First-principles data

[DD-PBE0 on HSE06 geometries] rutile titanium(IV) oxide, O monovacancy, charge 0, spin 1, about C1 symmetry, nucleus: Ti with 6 O at 1.98 to 2.05 Å, 5.45 Å from the atom with the most spin (remark: hardly checked against measurements for such a metal; the orbital term is left out, and may be large): ⁴⁷Ti anisotropic hyperfine coupling b (A∥ = a + 2b) = 5.22 MHz